DFT results

crystal	symmetry	system	theory	remark	result
trigonal tantalum disilicide	No. 153	W_Si, sublattice concentration 1/18	r²SCAN+SOC	-	density of electronic states g(E) within roughly 0.4 eV on either side of the Fermi level 0.311 states/eV per atom
monoclinic Si4Sn	No. 15	As_Si (site 2 of 4), sublattice concentration 1/24	DFT (PBEsol)	doubtful	energy of substitution 0.1 eV
monoclinic La2Ru2Zn	No. 12	neutral Zn_i, 30-atom host supercell	HSE06 hybrid DFT	-	density of electronic states g(E) within roughly 0.4 eV on either side of the Fermi level 0.426 states/eV per atom
tetragonal Ca2Ir4P3Zn	No. 115	neutral V_Ir (site 3 of 3), 30-atom host supercell	r²SCAN+D3(BJ)	-	density of electronic states g(E) within roughly 0.4 eV on either side of the Fermi level 0.331 states/eV per atom